Ca2Rh2Al [No. 71]
functional: r2SCAN
interband contribution to ε2 at 3 eV: 11
interband contribution to ε2 at 5 eV: 4.3

Ag2PdF5 [No. 71]
functional: HSE06
computed direct band gap: 2.42 eV

LaCo3Sn2 [No. 194]
functional: r2SCAN
mean Bader basin volume V_Bader of La: 25.1 Å³
mean Bader basin volume V_Bader of Co: 14.0 Å³
mean Bader basin volume V_Bader of Sn: 25.1 Å³

CaMg [Pm-3m]
functional: r2SCAN
Drude plasma frequency: 6.09 eV
root mean square (RMS) electron velocity on the Fermi surface: 7.60 ×10⁵ m/s
ρλ: 10.7 ×10⁻¹⁶ Ω m²

Pt8Zn [No. 139]
functional: r2SCAN
Pt 5d partial density of states at the Fermi level per eV per Pt atom: 0.89
Zn 3d partial density of states at the Fermi level per eV per Zn atom: 0.008

CuTiSnS4 [No. 74]
functional: HSE06
computed VBM–CBM gap: 0.0 eV

Mg3AgBi [No. 11]
functional: r2SCAN
number of 4d electrons per silver atom in filled states: 9.9
mean energy of the filled silver 4d states measured from the Fermi level: -5.54 eV
number of 6s electrons per bismuth atom in filled states: 1.9
mean energy of the filled bismuth 6s states measured from the Fermi level: -11.51 eV
number of 6p electrons per bismuth atom in filled states: 4.6
mean energy of the filled bismuth 6p states measured from the Fermi level: -3.07 eV

C18H14AuCl2PS [No. 2]
functional: r2SCAN+rVV10
electron effective mass m*: 16.00 m_0

Li2UAt6 [P-31m]
functional: r2SCAN+rVV10
volume: 39 Å³/atom

NaBaUO4 [No. 107]
functional: r2SCAN+U
number of 2p electrons per oxygen atom in filled states: 4.8
mean energy of the filled oxygen 2p states measured from the valence band edge: -2.96 eV

CsGaAl2Cl8 [No. 148]
functional: r2SCAN+rVV10
formation energy per atom: -1.8 eV per atom

C13H17NO [No. 4]
functional: r2SCAN+rVV10
hole band mass in a direction inclined at 16° to [100]: 5.7 m_0
hole effective mass at 16° from the normal to the ab plane: 12 m_0
b-axis hole effective mass: 20 m_0